Formula	Space group	Functional	f → unoccupied band transition energy within Hubbard-I [eV]
hexagonal PrIr₃B₂	#191	PBEsol	2.9